First-principles data

Q: What does HSE06 give for indium on the niobium site in NbPt2 in Immm, #71 (1 of 9 replaced)?
A: The substitution energy is 1.85 eV.

Q: What does MS-PBEl give for gold on the zinc site in La2CoZnBi in P4/mmm, #123 (1 of 6 replaced) (remark: doubtful: it includes the strain energy of another functional's geometry)?
A: The substitution energy is 0.03 eV.

Task: estimate the LDA result for ruthenium on the vanadium site in L10 VRh (1 of 16 replaced) (remark: doubtful: it includes the strain energy of another functional's geometry).
Answer: substitution energy 0.26 eV

Q: What does optPBE-vdW give for Ge substituting for Si in Co2FeSi in Fm-3m (1 in 8)?
A: The substitution energy is 0.70 eV.